| Formula | Symmetry | Case | Functional | Remark | Result |
|---|---|---|---|---|---|
| monoclinic HfO2 | P21/c | La on Hf's site next to a vacancy of O, on the O site with 3 Hf neighbours at a mean 2.08 Å, net spin 0 μB at charge +1 and 1 μB at charge 0 | DD-r²SCAN | such values missed their lab check | vertical photoluminescence energy for electron capture at charge +1 0.89 eV; vertical absorption energy for exciting an electron from the defect at charge 0 to the conduction band 3.48 eV |
| InGaZnO4 quenched into the amorphous state at 3 K ps⁻¹ | - | Ga atom (bonded to 5 O at 1.88 to 2.16 Å), defect-free, melt-quenched sample 4 | HSE06 on r²SCAN geometries | such values missed their lab check; a learned potential made the glass | nuclear quadrupole coupling constant C_Q of ⁷¹Ga -11.7 MHz |
| aqueous cleavage of the Si-O bond of SiH-O at a corner of the cage Si4O6, whose other corners bear H (a cluster model of hydrogen silsesquioxane) by HF2⁻ | - | 1 M etchant, 3 more waters treated explicitly, associative channel | ωB97M-V/C-PCM//B3LYP-D4 | this method missed its lab check; rough, as its top isn't a saddle | Gibbs free energy barrier at 25 °C (largest rise from the reactants or any preceding minimum) 37.4 kJ mol⁻¹; log₁₀(k_TST/s⁻¹) per bond (25 °C, [etchant] = 1 M) 6.2 |
| NiTaB2 | No. 62 | crystal structure from r2SCAN, cell edges b, a, c in order of increasing length | PBEsol + Boltzmann transport with a constant mean free path | not checked against measurements | [ρ(B) − ρ(0)]/ρ(0) (orbital, B ⊥ J, mean of three axes, Bλ = 100 T nm) 1.9 %; [ρ(B) − ρ(0)]/ρ(0) (orbital, B ⊥ J, mean of three axes, Bλ = 1000 T nm) 39 %; orbital Δρ_∥/ρ_0 averaged over three axes at Bℓ = 100 T·nm 0.68 %; orbital Δρ_∥/ρ_0 averaged over three axes at Bℓ = 1000 T·nm 14 % |
| amorphous ternary oxide containing gallium and zinc in a mole ratio of 1 to 2 | - | Zn atom (bonded to 4 O at 1.91 to 2.00 Å), defect-free, melt-quenched sample 2 | LAK on r²SCAN geometries | such values missed their lab check; a learned potential made the glass | ⁶⁷Zn quadrupole coupling constant (C_Q) -16.9 MHz |
| bare Rh(111) slab | - | Ge atom (bonded to 3 Rh of the surface) of reacted GeCl4 (split into Ge (on Rh) and 4 × Cl (on Rh)), adsorbed at a surface density of 1.01 × 10¹⁴ per cm² | RPBE ΔSCF on r²SCAN+rVV10 geometries | its lab check passed, but had no case like this; a 3p hole stands in for the 3d one; other products may be lower | Ge 3d5/2 core-electron binding energy (CEBE) from E_F on a scale anchored to one measured line 28.63 eV |
| isolated Fe⁰–Mo⁰ atom pair | - | lowest-energy electronic solution found, vs. two non-interacting atoms | scalar-relativistic r²SCAN | not checked against measurements | interatomic potential at 1.2 Å 31.92 eV; interatomic potential at 1.3 Å 17.11 eV; interatomic potential at 1.4 Å 8.520 eV; interatomic potential at 1.5 Å 3.765 eV; interatomic potential at 1.6 Å 1.322 eV; interatomic potential at 1.8 Å -0.234 eV |
| free-standing α-Al2O3 in the corundum structure (R-3c, (10-10) slab, thickness = 12 cation layers) | - | hkl in the 4.8 × 4.8 × 13.0 Å cell setting, 2 H2O/62 Å² adsorbed on each face | r²SCAN+rVV10 | not checked against measurements | mean metal–ligand bond distance ⟨d⟩ in metal layer 1 numbered from the surface and averaged over the two faces 1.843 Å; mean metal–ligand bond distance ⟨d⟩ in metal layer 2 numbered from the surface and averaged over the two faces 1.888 Å; mean metal–ligand bond distance ⟨d⟩ in metal layer 3 numbered from the surface and averaged over the two faces 1.891 Å; mean metal–ligand bond distance ⟨d⟩ in metal layer 4 numbered from the surface and averaged over the two faces 1.901 Å; mean metal–ligand bond distance ⟨d⟩ in metal layer 5 numbered from the surface and averaged over the two faces 1.899 Å; mean metal–ligand bond distance ⟨d⟩ in metal layer 6 numbered from the surface and averaged over the two faces 1.898 Å |